When VInSe₂ (space group P6̄m2, No. 187) (+2.25% [0001]/[11̄00] shear strain) is calculated with MACE-MPA-0 (machine-learned potential) (remark: without LO-TO splitting), the highest zone-center phonon is 284 cm-1.
When NaK₃Se₄O₁₀ (space group Pm, No. 6) (using the K₃NaS₄O₁₀ cell parameters) is calculated with DFT-PBEsol (remark: without LO-TO splitting), the highest zone-center phonon is 870 cm-1.
We ran PET-MAD-S 1.6 (machine-learned potential) on GaBAsSb (space group Pmm2, No. 25) (remark: without LO-TO splitting) and found that its highest zone-center phonon is 573 cm-1.
We ran PET-OMat-S (machine-learned potential) on Cs2MgTiTe4 (space group I-42m) (remark: without LO-TO splitting) and found that its highest zone-center phonon is 275 cm-1.
When Pb₄S₂SeTe (space group Cm, No. 8) is calculated with DFT-PBEsol (remark: without LO-TO splitting), the highest zone-center phonon is 187 cm-1.
When AlCoIrTi (space group F4̄3m, No. 216) (using the HfIrCoAl cell parameters) is calculated with DFT-PBEsol (remark: without LO-TO splitting), the highest zone-center phonon is 275 cm-1.
When Al4NP2Bi (space group Pmm2) is calculated with DFT-r2SCAN (remark: without LO-TO splitting), the highest zone-center phonon is 493 cm-1.
When SnAg₃F₇ (space group Cm, No. 8) (under an applied pressure of 2 GPa) is calculated with DFT-r2SCAN (remark: without LO-TO splitting), the highest zone-center phonon is 539 cm-1.
When Hf2SnSe6 (space group P-3m1) (+1.5% biaxial strain in the (0001) plane) is calculated with HSE06+D3 (remark: without LO-TO splitting), the highest zone-center phonon is 265 cm-1.
We ran DFT-r2SCAN on Mo3WO12 (space group Cm) (-2.4% biaxial strain in the (001) plane) (remark: without LO-TO splitting) and found that its highest zone-center phonon is 1061 cm-1.
When Cu₂Co (space group C2/m, No. 12) (using the IrCu₂ cell parameters) is calculated with DFT-r2SCAN (remark: without LO-TO splitting), the highest zone-center phonon is 232 cm-1.
We ran DFT-PBEsol on CsCuTe (space group P63/mmc) (remark: without LO-TO splitting) and found that its highest zone-center phonon is 175 cm-1.
When Hg₄CdMgTe₆ (space group P3m1, No. 156) ((0001)-plane biaxial strain: +1.5%) is calculated with GAM (remark: without LO-TO splitting), the highest zone-center phonon is 236 cm-1.
When Ga₃WTi₄ (space group P4/mmm, No. 123) is calculated with DFT-PBEsol (remark: without LO-TO splitting), the highest zone-center phonon is 285 cm-1.
When Zn₃Hg₂S₂Se₃ (space group R3m, No. 160) is calculated with DFT-r2SCAN (remark: without LO-TO splitting), the highest zone-center phonon is 320 cm-1.
When indium sulfide bromide (InSBr) (space group C2/m, No. 12) is calculated with HSE06+D3 (remark: without LO-TO splitting), the highest zone-center phonon is 324 cm-1.
We ran DFT-HSE06 on Sn₂TiO₆ (space group P3̄1m, No. 162) (remark: without LO-TO splitting) and found that its highest zone-center phonon is 736 cm-1.
We ran BEEF-vdW on KBrF₂ (space group P6₃/mmc, No. 194) (remark: without LO-TO splitting) and found that its highest zone-center phonon is 472 cm-1.
When MoVF₆ (space group R3̄, No. 148) is calculated with DFT-PBEsol (remark: without LO-TO splitting), the highest zone-center phonon is 502 cm-1.
When AlInBaGe₂ (space group P3m1, No. 156) is calculated with MACE-MPA-0 (machine-learned potential) (remark: without LO-TO splitting), the highest zone-center phonon is 208 cm-1.
We ran GFN1-xTB (tight binding) on In₂PAs (space group C2/m, No. 12) (remark: without LO-TO splitting) and found that its highest zone-center phonon is 464 cm-1.
We ran DFT-PBEsol on LaSc3O6 (space group R3) (remark: without LO-TO splitting) and found that its highest zone-center phonon is 657 cm-1.
When Sn₂Pb₂SSe₃ (space group Pmm2, No. 25) (+1.5% strain along the [010] axis, no transverse cell relaxation) is calculated with DFT-PBEsol (remark: without LO-TO splitting), the highest zone-center phonon is 181 cm-1.
We ran DFT-r2SCAN on cubic perovskite FeBaO₃ (+2.4% biaxial strain in (111), no Poisson relaxation) (remark: without LO-TO splitting) and found that its highest zone-center phonon is 425 cm-1.
We ran HSE06+D3(BJ) on zirconium trisulfide (ZrS₃) (space group P2₁/m, No. 11) (+3% strain along the [010] axis, no transverse cell relaxation) (remark: without LO-TO splitting) and found that its highest zone-center phonon is 557 cm-1. In experiments on unstrained ZrS3 (P21/m), the highest zone-centre phonon is 527 cm⁻¹ (298 K, Ag mode, Raman).
We ran DFT-PBEsol on Ti₅Al (space group P6̄m2, No. 187) (under an applied pressure of 10 GPa) (remark: without LO-TO splitting) and found that its highest zone-center phonon is 367 cm-1.
We ran DFT-PBEsol on PbRaSe₂ (space group R3̄m, No. 166) (remark: without LO-TO splitting) and found that its highest zone-center phonon is 138 cm-1.
We ran DFT-HSE06 on Zn₃Be₂Se₄Te (space group R3m, No. 160) ((112̄0)-plane biaxial strain: -3%) (remark: without LO-TO splitting) and found that its highest zone-center phonon is 575 cm-1.
When SrN₃Cl (space group P2₁/m, No. 11) is calculated with DFT-PBEsol (remark: without LO-TO splitting), the highest zone-center phonon is 2152 cm-1.
When Ga₅PAs₂Sb₂ (space group Imm2, No. 44) is calculated with DFT-HSE06 (remark: without LO-TO splitting), the highest zone-center phonon is 341 cm-1.
We ran DFT-HSE06 on MnAgO₂ (space group C2/m, No. 12) (remark: not the ground state; without LO-TO splitting) and found that its highest zone-center phonon is 670 cm-1.
We ran PBE0 on Al₂SiTe (space group I4̄2d, No. 122) (+1.5% [001]/[100] shear strain) (remark: without LO-TO splitting) and found that its highest zone-center phonon is 477 cm-1.